| Formula | System | Method | Remark | Ga 2p core-level shift (CLS) from the mean Ga binding energy in the pristine film [eV] |
|---|---|---|---|---|
| a-InGaZnO₄ at a low density of 4.75 g/cm³ | Ga atom (neighbours O at 1.81, 1.85 and 1.87 Å; H at 1.60 Å; nearest metal Zn at 2.84 Å; 1.6 Å from the defect) at an O vacancy holding one H (charge -1; as H on metal; the missing O was bonded to 2 In and 1 Ga; nearest metals Ga at 1.8 Å, In at 2.2 Å, Zn at 2.7 Å, Ga at 3.0 Å and In at 3.2 Å) | HSE06 ΔSCF on r2SCAN geometries | not checked against measurements; a learned potential made the glass; it may ionize in a larger cell; metals trap two of the electrons, and in HSE06 such forms are almost never as stable as charge +1; without the cell's charged background, about 0.2 eV higher per unit of positive charge | -0.03 |